compound; symmetry; theory; result
SrMgPtZn2; Imm2; r²SCAN; "main component Vzz of the EFG tensor at Sr 5.32 ×10²¹ V/m²; (Vxx − Vyy)/Vzz at the Sr site 0.30; modulus of the strontium nuclear quadrupole coupling e²Qq/h 39.2 MHz; highest Sr NQR frequency 6.49 MHz; main component Vzz of the EFG tensor at Mg 0.93 ×10²¹ V/m²; (Vxx − Vyy)/Vzz at the Mg site 0.95"
CsK3Cu2As2; Pm; r²SCAN+rVV10; "conduction-band effective mass along b 0.23 m_0; electron effective mass in a direction tilted 9 degrees from the a axis 0.56 m_0; electron effective mass at 9° from c* 0.61 m_0"
La2Au3Ga; Pmm2, no. 25; r²SCAN; worst-axis ρ0λ 25.0 ×10⁻¹⁶ Ω m²
CoAlF6; P-1, no. 2; r²SCAN+U; "K/μ 0.86; longitudinal speed of sound 5.40 km s⁻¹; S-wave velocity VS 3.65 km s⁻¹; mean sound speed 3.98 km s⁻¹; characteristic Debye temperature Θ 530 K; lower limit of lattice thermal conductivity 1.4 W m⁻¹ K⁻¹"
K3Ho3ZrSe8; R-3m, no. 166; r²SCAN+rVV10; energy offset between the first and second valence bands 0.00 eV
PrAgSn; P63mc; r²SCAN; "elastic tensor component C11 135 GPa; elastic tensor component C12 59.3 GPa; elastic tensor component C13 43.8 GPa; elastic tensor component C33 94.6 GPa; elastic tensor component C44 49.9 GPa"
Ag3HfBr8; C222, no. 21; HSE; "maximum absolute local magnetic moment on Br (atomic-sphere integration) 0.15 μ_B; maximum absolute local magnetic moment on Ag (atomic-sphere integration) 0.11 μ_B"
Ca5Ga2Sn; I4/mcm, no. 140; r²SCAN; ΔHf -0.6 eV/atom